Calculated properties

orthorhombic Fe3Ni [Cmmm] by DFT (r2SCAN) → shear modulus G 52 GPa, elastic modulus 144 GPa